formula & space group & case & method & remark & Er displacement from the ideal lattice site [Å] \\
\hline
C & Fd-3m & Er on C's site, charge +1 & r2SCAN & rough, as its electronic state depends on the k-points; its structure depends on the supercell's size & 0.40 \\